Computed values

Calculations on CoNiIr intermetallic [Cmcm, orthorhombic] with r2SCAN yield a magnetisation of 1.10 T and a spin polarisation at Fermi level of -48 %.
With HSE06, we obtain for Cs2CePaSe4 (cesium cerium protactinium selenide) [P2/m, monoclinic] a calculated band gap of 0.00 eV.